Calculated properties

Compound, Space group, System, Method, Remark, Result
unmodified HfO2(-111) in the monoclinic phase, -, "ordered monolayer of the phosphonic acid C11H26NO3P (R-PO(OH)2 → RPO3H* + H*, R = 11-aminoundecyl, H* on a surface anion)", optB88-vdW on rev-vdW-DF2 geometries, "not checked against measurements; a small difference, which magnifies errors; at one density or more, a proton has passed between the heads, so the equation gives their average form; at one density or more, protons moved, so the layer isn't quite the equation's product", energy change per molecule added on taking the packing density from 2.29 to 4.58 per nm² (negative if energy is released) -3.3 eV
amorphous SiOCN with 11% H (modelled as Si40O40N18C10H14), -, "one Xe atom, at one cell's lowest site, centred 2.95 Å from the nearest atom of the undisturbed glass, closest contact Xe to H 2.97 Å", rev-vdW-DF2 on r2SCAN+rVV10 geometries, not checked against measurements; the glass is a bond-switching model, "dissolution energy (referenced to the free gas, negative if favorable) -0.39 eV"
cobalt disilicide, "Fm-3m, #225", Rh at an interstitial site, r2SCAN + defect scattering theory, not checked against measurements, dilute-limit defect resistivity per at.% 5.81 μΩ cm per at.%
clean (0001) facet of Ru, -, "HfCl4 adsorbed on a full inhibitor layer of CF3COOH (bound by CF3COOH → C2O2F3* + ½ H2; 6.3 per nm²), less one molecule per cell,, 1.57 nm² cell", transition-state theory on optB88-vdW//r2SCAN+rVV10, not checked against measurements; with estimated vibrations, decadic logarithm of the molecular desorption rate constant in s⁻¹ at 150 °C 12.7
a-In-Zn-O (cation ratio In:Zn = 1:3), -, "Zn atom (bonded to 4 O; 3.46 Å from the defect) at an O vacancy (charge 0; the missing O was bonded to 2 In and 2 Zn; nearest metals Zn at 1.6 Å, In at 2.0 Å, Zn at 2.2 Å, In at 2.6 Å and Zn at 2.7 Å)", HSE06 on r2SCAN geometries, such values missed their lab check; a learned potential made the glass; it may ionize in a larger cell, ⁶⁷Zn C_Q 20.9 MHz
clean (110) facet of W, -, "reaction Hf(NMe2)4 → C8H23HfN4* + H* (by C-H scission; Hf(NMe2)4 = tetrakis(dimethylamido)hafnium) at a full inhibitor layer of hexamethyldisilazane (bound by SiMe3(NHSiMe3) → Si2C6H18N* + ½ H2; 2.0 per nm²), less one molecule per cell,, 1.48 nm² cell, gas at 10 Pa", transition-state theory on optB88-vdW//r2SCAN+rVV10, not checked against measurements; assumes that the H is carried off; other bonds change too; with estimated vibrations, "base-10 logarithm of the per-site net rate in s⁻¹ at 150 °C, assuming no competing reactions 4.1; base-10 logarithm of the per-site net rate in s⁻¹ at 250 °C, assuming no competing reactions 2.9; base-10 logarithm of the per-site net rate in s⁻¹ at 350 °C, assuming no competing reactions 1.4"
interstitial H in non-crystalline In-Ga oxide of metal ratio In:Ga = 3:1, -, -, HSE06 (relaxed in HSE06), "a learned potential made the glass; not checked against measurements; some of its traps are shallow in r2SCAN, and may ionise in a larger cell", "between-site standard deviation of E_OH − E_hydride (charge state -1, OH adjacent to two trapped electrons) 0.64 eV"
cobalt, "P63/mmc, #194", "cleavage through a sheet of Ga on Co sites in the (0001) plane, 4.78 Ga per nm² or 1 per 4 primitive cells of the plane, neutral cell, cut between atomic planes 1.98 Å apart", r2SCAN+rVV10 on rescaled PBEsol geometries, not checked against measurements, ideal work of separation to form two relaxed surfaces 4.33 J/m2